Simulation summary

We ran DD-PBE0 on HSE06 geometries on the Sn_Ga-V_Ga complex in zinc-blende gallium(III) arsenide (charge 0, spin 1, about Cs symmetry, nucleus: As with 3 Ga at 2.44 to 2.46 Å, 3.71 Å from the atom with the most spin, mean of 2 alike) (remark: probably depends on the cell's size; the isotropic part lacks core polarization) and found that its A_iso(⁷⁵As) is 157 MHz and its ⁷⁵As anisotropic hyperfine constant b (A∥ = a + 2b) is 43.8 MHz.